Compound, Space group, System, Functional, Result
Rb4SnSi2Te6, C2, -, "at 0 K, r²SCAN", largest clamped Pockels coefficient r 7.83 pm/V; clamped n³r in the best direction 129.0 pm/V; largest clamped n³r over the permittivity along the field 7.58 pm/V
Li5NBr2, Immm, -, HSE06 hybrid DFT, calculated least direct gap 3.55 eV
Sb(SO4)Cl, P-1, -, "r²SCAN+rVV10, calibrated", isomer shift of ¹²¹Sb -7.52 mm/s
YAsS, Pnma, -, r2SCAN meta-GGA, volume 20.9 Å³/atom
TlHCO2 (thallium formate), Cmcm, -, r2SCAN meta-GGA, net moment 0.00 μB/atom
Zn3Al4Zr3N10, R3m, "gap: HSE06, wavelength: 589, thickness: 500", "r²SCAN with independent particles and HSE06's gap, at 589 nm", "birefringence at 589 nm, if that lies below the direct gap 0.093"
GaNbCl7, Immm, -, r²SCAN+D4, energy of formation -1.49 eV/atom
PtBr2 (platinum(II) bromide), Pnnm, -, r²SCAN+rVV10, net moment 0.00 μB/atom
TaRh3H, Pm-3m, -, anisotropic Eliashberg theory in PBEsol, superconducting temperature by anisotropic Eliashberg theory 0.0 K
HoAg2Al, Fm-3m, -, "PBEsol, at 300 K with vibrations", volume at 300 K with vibrations by PBEsol 19.15 Å³ per atom
GaS (gallium(II) sulfide), R-3m, -, r2SCAN meta-GGA, calculated Kane energy of the transition across the least direct gap 2.63 eV; calculated height of the onset of absorption above the band gap 0.45 eV
ZrBrCl, C2/m, -, r2SCAN meta-GGA, volume 25.4 Å³/atom
Ca3SbN, Pm-3m, -, "r²SCAN, of the electrons alone, at long wavelengths", refractive index 2.938; birefringence 0.000
Sr4SnS5, I4/mmm, -, HSE06 hybrid DFT, net moment 0.00 μB/atom
LiMgIn, I4mm, -, a learned potential, "height above the crystal of the lowest other structure that a search finds, as a learned potential, and not DFT, relaxes both -23 meV per atom"
ordered LiI0.5Br0.5, R-3m, -, r²SCAN+D4, density 3.88 g/cm³; energy above competing phases 26 meV/atom